Calculated properties

Crystal	Symmetry	Case	Method	Result
orthorhombic Fe₂AlB₂	Cmmm	Zn-for-Al substitution (ZnAl), 20% Zn-doped	GGA-PBEsol	unit cell dimension a 2.888 Å; unit-cell parameter b 10.99 Å; lattice constant c 2.805 Å; avg. dopant–NN distance (2 neighbors) 2.241 Å; relative change in mean atomic volume 0.314 %
Cs2CdI4	P21/m	Ga substituting for Cd, 1 in 4	HSE	unit cell dimension a 8.306 Å; unit-cell parameter b 8.529 Å; lattice constant c 11.06 Å; avg. dopant–NN distance (4 neighbors) 2.796 Å; relative change in mean atomic volume -0.309 %
trigonal CuSbF₆	P3̄1c	Zn-for-Cu substitution (ZnCu), on 1 of 6 sublattice sites	r²SCAN	unit cell dimension a 5.153 Å; lattice constant c 9.710 Å; avg. dopant–NN distance (6 neighbors) 2.043 Å; relative change in mean atomic volume -0.589 %
Nb3WAl2C2	P3m1	-	r²SCAN	unit cell dimension a 3.082 Å; lattice constant c 13.81 Å